Crystal & Symmetry & Method & Average Bader volume of Zr [Å^3] & Average Bader volume of W [Å^3] & Average Bader volume of Mn [Å^3] \\
\hline
rhombohedral Mn3WZr2 & R-3m & r2SCAN & 14.7 & 21.1 & 15.3 \\